Simulation summary

With HSE06, we obtain for the (11-20) surface of CsRb4I5 [R-3m] (10.4 Å film) a calculated minimum vertical band gap of 4.368 eV. With GW (G0W0@r²SCAN), we obtain for the (001) facet of Pb5SSe2Te2 [Immm] (film thickness 11.0 Å) a calculated minimum vertical band gap of 0.689 eV.